Computed values

Mg at the symmetric Σ3 (111)[1-10] tilt GB in body-centered cubic Mo (substituted for Mo, areal solute concentration 2.91 atoms/nm²) was studied in LAK + Landauer transport (remark: the same calculation in r2SCAN missed its lab check on pure metals' clean boundaries; the functionals differ widely on the added resistance; may not be converged), where its change in specific resistance relative to the clean grain boundary equals 0.204 fΩ m², its specific resistance (resistance × area) equals 1.01 fΩ m², its R̄ equals 54.0 % and its Landauer conductance per unit area equals 0.5344 ×10¹⁵ S/m².

H at a (11-24)[1-100] STGB in hcp Ru (interstitial solute, 3.1×10¹⁴ atoms/cm²) was studied in LAK + Landauer transport (remark: the same calculation in r2SCAN missed its lab check on pure metals' clean boundaries; may not be converged), where its change in specific resistance relative to the clean grain boundary equals -0.033 fΩ m², its specific resistance (resistance × area) equals 0.716 fΩ m², its R̄ equals 55.9 % and its Landauer conductance per unit area equals 0.7801 ×10¹⁵ S/m².